titanium tungsten germanide (Ti4WGe3) (space group #15), neutral Ge monovacancy (next to 8 Ti and 2 W), supercell size: 32 atoms, reference: pure elements by PET-OMAD-S (machine-learned potential) => E_f 3.56 eV
La2Cu2GeSn (space group #187), neutral La monovacancy, supercell size: 24 atoms, reference: pure elements by HSE06 (remark: doubtful: it includes the strain energy of another functional's geometry) => E_f 4.55 eV
radium yttrium molybdenum oxide (Ra2YMoO6) (space group #225), neutral Y on the Ra site, supercell size: 30 atoms, reference: pure elements by PBEsol (remark: doubtful: the cell's symmetry or starting geometry may have kept it from a lower structure) => E_f 1.59 eV
ordered Sc0.5Ga0.5N (space group #166), neutral Ga monovacancy, supercell size: 28 atoms, reference: pure elements by r2SCAN => E_f 6.02 eV
AgCuFe2O4 (space group P-6m2), neutral O vacancy (3-fold site), 32-atom cell, from the pure elements by r2SCAN => E_f 3.67 eV
ordered Mg0.75Zn0.25O (space group #215), neutral O monovacancy, supercell size: 32 atoms, reference: pure elements by HSE06 (remark: doubtful: it includes the strain energy of another functional's geometry) => E_f 5.67 eV
niobium nickel indium carbide (Nb4NiInC2) (space group #187), neutral In on the Nb site (site 2 of 2), supercell size: 32 atoms, reference: pure elements by PBEsol => E_f 2.44 eV
Sc6Sb2As3Te (space group #12), neutral Sc self-interstitial, supercell size: 36 atoms, reference: pure elements by vdW-DF2 (remark: doubtful: it includes the strain energy of another functional's geometry) => E_f 4.04 eV
Zn6MgSe5Te2 (space group #160), neutral Te monovacancy (next to 4 Zn), supercell size: 42 atoms, reference: pure elements by SevenNet-l3i5+D3(BJ) (machine-learned potential) => E_f 2.67 eV
TaMo2ReSe8 (space group Pmm2), neutral Se vacancy (next to 1 Mo and 2 Ta), 24-atom cell, from the pure elements by rVV10 => E_f 2.73 eV
magnesium lanthanum vanadium oxide (MgLa2VO6) (space group #148), neutral vanadium on the La site, supercell size: 30 atoms, reference: pure elements by HSE06 (remark: doubtful: it includes the strain energy of another functional's geometry) => E_f 4.15 eV
B3N2As (space group P3m1), neutral B vacancy (site 3 of 6), 48-atom cell, from the pure elements by PET-MAD-S 1.6 (machine-learned potential) => E_f -2.61 eV
Ge3Si11 (space group #8), neutral Si on the Ge site (site 3 of 3), supercell of 28 atoms, under silicon-rich conditions by PBEsol => E_f 0.01 eV
GaNi2GeO6 (space group #146), neutral O monovacancy (site 1 of 2), supercell size: 40 atoms, reference: pure elements by r2SCAN => E_f 3.26 eV
yttrium rhodium nickel silicide (YRh2NiSi2) (space group #74), neutral Y monovacancy, supercell size: 36 atoms, reference: pure elements by HSE06 (remark: doubtful: it includes the strain energy of another functional's geometry) => E_f 3.91 eV
zirconium nickel silicide (Zr3Ni2Si4) (space group #12), neutral Zr monovacancy (12-fold site), supercell size: 27 atoms, reference: pure elements by AM05 (remark: doubtful: it includes the strain energy of another functional's geometry) => E_f 4.43 eV
ZnSnO3 (space group Pnc2), neutral O vacancy (site 4 of 4), 40-atom cell, from the pure elements by r2SCAN => E_f 3.48 eV
Ta2Ru3Si2 (space group R3m), neutral Si-on-Ru antisite (site 1 of 3), 28-atom cell, from the pure elements by PET-OMat-S (machine-learned potential) => E_f 3.02 eV
Hg3Zn3Se4Te2 (space group Cm), neutral Zn interstitial, 36-atom cell, from the pure elements by HSE06 => E_f 0.70 eV
GaIn3As3Sb (space group #160), neutral Ga monovacancy, supercell size: 32 atoms, reference: pure elements by PET-MAD-S 1.6 (machine-learned potential) => E_f 2.94 eV
ordered ZnS0.625Te0.375 (space group #8), neutral Te on the S site (site 2 of 5), supercell size: 32 atoms, reference: pure elements by PBEsol (remark: doubtful: it relaxed to a cell whose proportions differ from the given one's by over 8%) => E_f 1.11 eV
YFe4Ni8 intermetallic (space group #12), neutral Fe on the Ni site (14-fold site), supercell size: 26 atoms, reference: pure elements by SevenNet-0 (machine-learned potential) => E_f -0.05 eV
Sc3YC2S2 (space group #156), neutral S monovacancy (next to 6 Sc), supercell size: 32 atoms, reference: pure elements by r2SCAN+SOC (remark: doubtful: it includes the strain energy of another functional's geometry) => E_f 4.65 eV
ordered Cd0.5Zn0.5Se (space group #160), neutral Zn monovacancy (site 2 of 2), supercell size: 32 atoms, reference: pure elements by r2SCAN => E_f 3.62 eV